Simulation summary

Within r2SCAN+rVV10, Ag2GeTe3 [#44] is found to have an Im ε_inter at ħω = 0.5 eV of 12, an Im ε_inter at ħω = 0.75 eV of 9.3, an Im ε_inter at ħω = 1 eV of 7.6, an Im ε_inter at ħω = 1.25 eV of 6.2, an Im ε_inter at ħω = 1.5 eV of 6.6 and an Im ε_inter at ħω = 2 eV of 4.9. Al4Pd3Mn [#123] was studied in r2SCAN, where its average Mn Bader charge equals -0.50 e, its average Pd Bader charge equals -1.82 e and its average Al Bader charge equals 1.49 e.